With r2SCAN with half a core hole, we obtain for a random O atom in amorphous In-Ga-Zn oxide (In:Ga:Zn = 3:1:1) (defect-free) (remark: such values missed their lab check; a learned potential made the glass) a centre of gravity of the oxygen K-edge X-ray absorption from 528 to 548 eV, with 1 eV broadening and the energy scale set by the measured ZnO peak, smallest of 64 site values of 537.95 eV, a max E_centroid across 64 sites for O K-edge XAS (528–548 eV, 1 eV broadening, calibrated on the measured ZnO peak) of 539.31 eV, a 1σ spread of the O K-edge absorption centroid over 64 sites of 0.28 eV, a site-averaged O K-edge NEXAFS centroid for the 15 atoms with a first coordination shell of 2 In and 1 Ga (528–548 eV window, 1 eV broadening, calibrated to the experimental peak position of ZnO) of 538.65 eV, an O K-edge XAS centroid (528–548 eV, 1 eV broadening, calibrated to the measured ZnO peak, averaged over the 7 O sites bonded to 2 In, 1 Ga and 1 Zn) of 538.83 eV and a site-averaged O K-edge NEXAFS centroid for the 5 atoms with a first coordination shell of 2 In and 2 Zn (528–548 eV window, 1 eV broadening, calibrated to the experimental peak position of ZnO) of 538.62 eV. With r2SCAN with a full core hole, we obtain for the O atom (of those within 4 Å) whose 1s level changes most at an O vacancy (charge +2) in amorphous InGaZnO_x (In/Ga/Zn molar ratio 1/2/1) (remark: such values missed their lab check; a learned potential made the glass; some sites aren't minima in HSE06; some sites include a lasting rearrangement of the glass) a site-averaged O K-edge NEXAFS centroid for the 3 atoms with a first coordination shell of 1 In and 2 Ga (528–548 eV window, 1 eV broadening, calibrated to the experimental peak position of ZnO) of 538.39 eV, an O K-edge XAS centroid (528–548 eV, 1 eV broadening, calibrated to the measured ZnO peak, averaged over the 4 O sites bonded to 1 In, 2 Ga and 1 Zn) of 538.41 eV, an O K-edge XANES onset energy shift with respect to the same atom in the defect-free host, 34-site average of -0.22 eV, a shift of the O K-edge absorption threshold with respect to the same atom in the absence of the defect, minimum across 34 sites of -1.73 eV, an O K-edge absorption onset shift relative to the same atom without the defect, maximum over 34 sites of 0.51 eV and a variability (1 SD) of the O K-edge absorption threshold shift across 34 sites of 0.44 eV.